Calculated properties

compound, symmetry, system, functional, remark, result
TlFeSe2, C2/m, "-3% uniaxial strain along [010], other dimensions held", DFT-LDA, not the ground state; doubtful, average DOS within approximately ±0.2 eV of the Fermi level 0.665 states/eV per atom
SrScAg2Ga2, #164, -, r2SCAN-L, -, theoretical bandgap energy 0.00 eV
Sc2Ag2Cu2InGa, #115, -, DFT-LDA, -, volume per atom 16.0 A^3/atom
MgPb4SSe4, #87, 6 GPa, GLLB-SC, -, effective mass of electrons 0.22 m₀
Sn2Ge3C, #8, -, r²SCAN, -, volume per atom 22.1 A^3/atom
Nb2SnVS8, #25, -, r2SCAN-L, -, theoretical bandgap energy 0.00 eV
ScAgS2, P3m1, -, r²SCAN, -, volume per atom 20.9 A^3/atom
Ag4Cd2SnGeS8, #6, 4.5 GPa, r²SCAN, -, d_max from Ag to its first coordination shell 2.539 Å; volume change -6.687 %
Mg2Sc2Ti, #139, -, BLYP, -, average DOS within approximately ±0.2 eV of the Fermi level 0.885 states/eV per atom
AgAu3Hg4S4, #2, -, HSE, -, unit-cell parameter a 6.588 Å; b-axis length 7.045 Å; length of lattice vector c 7.591 Å; density 8.628 g cm⁻³; mean nearest-neighbour (NN) spacing 2.359 Å; smallest first-neighbour distance of mercury 2.429 Å
Zr3S2Se2Te2, #164, -1% biaxial strain parallel to (0001), DFT-LDA, -, average DOS within approximately ±0.2 eV of the Fermi level 0.244 states/eV per atom
Zr4Co3NiSi4, I-42m, +1.5% biaxial strain in the (001) plane, r²SCAN, -, magnetic moment per atom 0.25 μB per atom
BaSn, P63/mmc, -, HSE, doubtful: it includes the strain energy of another functional's geometry, heat of formation -0.52 eV per atom
Fe14AlPb, #65, -, GGA-PBEsol, -, volume per atom 11.8 A^3/atom
LiZrPtIn, P4/nmm, -, HSE, -, theoretical bandgap energy 0.00 eV
AgAlPbO4, #82, -, HSE, -, theoretical bandgap energy 0.00 eV